First-principles data

We ran B2GP-PLYP-D3(BJ)//ωB97X-D3(BJ) on dissociative electron ionisation of an isolated InFI molecule giving neutral InI, F⁺ and 2 outgoing electrons (remark: not checked against measurements) and found that its thermodynamic energy threshold E_thr at 0 K is 20.15 eV.

We ran CCSD(T)//ωB97X-D3(BJ) on the gas-phase dissociative electron attachment e⁻ + ScH(NHMe)2 → Sc(NHMe)2 + H⁻ (remark: not checked against measurements) and found that its thermodynamic energy threshold E_thr at 0 K is 2.47 eV.

When the gas-phase dissociative ionization e⁻ + HfCp(NH2) → HfCp⁺ + NH2 + 2 e⁻ is calculated with ωB97M-V//ωB97X-D3(BJ) (remark: not checked against measurements; spin-contaminated; a ground state's spin is unsure), the thermodynamic energy threshold E_thr at 0 K is 10.49 eV.

We ran ωB97M-V//ωB97X-D3(BJ) on the gas-phase dissociative ionization e⁻ + ReI2 → ReI + I⁺ + 2 e⁻ (remark: not checked against measurements; includes a large, rough spin-orbit shift; a ground state's spin is unsure) and found that its thermodynamic energy threshold E_thr at 0 K is 13.68 eV.

When F⁻ production by DEA to gas-phase CF3OCH3 with CH3OCF2 as the neutral fragment (parent molecule: methyl trifluoromethyl ether) is calculated with B2GP-PLYP-D3(BJ)//ωB97X-D3(BJ) (remark: not checked against measurements), the thermodynamic energy threshold E_thr at 0 K is 1.99 eV.

We ran ωB97M-V//ωB97X-D3(BJ) on the gas-phase dissociative electron attachment e⁻ + Fe(CO)3(SMe2) → Fe(CO)2(SMe2)⁻ + CO (remark: not checked against measurements; a ground state's spin is unsure; spin-contaminated) and found that its thermodynamic energy threshold E_thr at 0 K is 0.81 eV.

We ran B2GP-PLYP-D3(BJ)//ωB97X-D3(BJ) on the gas-phase dissociative electron attachment e⁻ + SnH3(NH2) → SnH3 + NH2⁻ (remark: not checked against measurements) and found that its thermodynamic energy threshold E_thr at 0 K is 2.46 eV.

When gas-phase Mo(CO)2⁺ production via e⁻ + Mo(CO)2(PH3) → Mo(CO)2⁺ + PH3 + 2e⁻ is calculated with ωB97M-V//ωB97X-D3(BJ) (remark: not checked against measurements; unsure, as CCSD(T) disagrees), the thermodynamic energy threshold E_thr at 0 K is 8.38 eV.

We ran B2GP-PLYP-D3(BJ)//ωB97X-D3(BJ) on the gas-phase dissociative electron attachment e⁻ + GeMe2Cl → GeMeCl + CH3⁻ (remark: not checked against measurements) and found that its thermodynamic energy threshold E_thr at 0 K is 1.75 eV.

When the formation of the NH3⁺/CuCl⁻ ion pair in electron collisions with free CuCl(NH3) molecules is calculated with B2GP-PLYP-D3(BJ)//ωB97X-D3(BJ) (remark: not checked against measurements), the thermodynamic energy threshold E_thr at 0 K is 10.58 eV.

We ran r2SCAN-D4//ωB97X-D3(BJ) on dissociative electron ionisation of an isolated HOF molecule giving neutral OH, F⁺ and 2 outgoing electrons (remark: not checked against measurements) and found that its thermodynamic energy threshold E_thr at 0 K is 19.52 eV.

We ran r2SCAN-D4//ωB97X-D3(BJ) on the gas-phase dissociative ionization e⁻ + Bi(NH2)3 → Bi(NH2)2 + NH2⁺ + 2 e⁻ (remark: not checked against measurements) and found that its thermodynamic energy threshold E_thr at 0 K is 13.44 eV.